Q: What does r2SCAN meta-GGA give for Pr2AuP3 [Pnma]?
A: The bare Drude plasma energy is 1.38 eV, the lowest unscreened intraband plasma energy over electric-field directions is 0.96 eV, the first (lowest) plasmon energy is 15.64 eV, the opaque-surface solar absorptance α_sol is 55 %, the luminous transmittance T_lum for a 10 nm thin film is 26 % and the hyperbolic bandwidth is 0.00 eV.

Q: What does r2SCAN+rVV10 give for Rb6MgCl8 [Fm-3m, cubic]?
A: The main component Vzz of the EFG tensor at Rb is 4.40 ×10²¹ V/m², the quadrupole asymmetry parameter for rubidium is 0.62, the magnitude of the Rb quadrupole coupling constant is 14.2 MHz, the highest-frequency Rb NQR line is 7.53 MHz and the main component Vzz of the EFG tensor at Mg is 0.00 ×10²¹ V/m².